Simulation summary

DFT (r2SCAN) gives Mg3 Pt12 Ta1 (P4/mmm, tetragonal) an electronic DOS at the Fermi energy of 0.72 per eV per atom.

DFT (r2SCAN) predicts that Mg2IrAl (P63/mmc) has an electronic DOS at the Fermi energy of 0.58 per eV per atom.

DFT (r2SCAN) predicts that SrYNi2In4 (Amm2) has an electronic DOS at the Fermi energy of 0.51 per eV per atom.

DFT (r2SCAN) gives As1 O1 Y1 (Imm2, orthorhombic) an electronic DOS at the Fermi energy of 0.12 per eV per atom.

DFT (r2SCAN) gives skutterudite SrPt4Ge12 an electronic DOS at the Fermi energy of 0.49 per eV per atom.

r²SCAN+rVV10 predicts that Ag1 Te3 Tl1 U1 (Cmcm, orthorhombic) has an electronic DOS at the Fermi energy of 0.38 per eV per atom.

DFT (r2SCAN) gives Ir4 Ni1 P3 Y2 (P-4m2, tetragonal) an electronic DOS at the Fermi energy of 0.29 per eV per atom.

DFT (r2SCAN) predicts that Au5 Sb1 Sr6 (Immm, orthorhombic) has an electronic DOS at the Fermi energy of 0.48 per eV per atom.